Calculated properties

Task: estimate the r2SCAN result for Ag-doped Ir Σ5 (310)[001] symmetric tilt grain boundary (fcc) (substituting on the most open Ir site, one solute atom per 0.94 nm²) (remark: this method missed its lab check).
Answer: energy change on moving the solute from a substitutional site in bulk Ir to the segregation site -1.04 eV